Computed values

| formula | symmetry | case | method | remark | a_iso(¹¹B) [MHz] | A_dip(¹¹B) (A∥ = A_iso + 2A_dip) [MHz] |
|---|---|---|---|---|---|---|
| BN | F-43m | Mg on B's site next to interstitial H, charge -1, spin 1/2, about C3v symmetry, nucleus: B with 4 N at 1.51 to 1.61 Å and 1 H at 1.61 Å, 1.61 Å from the atom with the most spin, mean of 3 alike | r²SCAN on HSE06 geometries | this charge is never the stable one; in a test radical the isotropic part was over 25% off the all-electron value | -0.18 | 1.90 |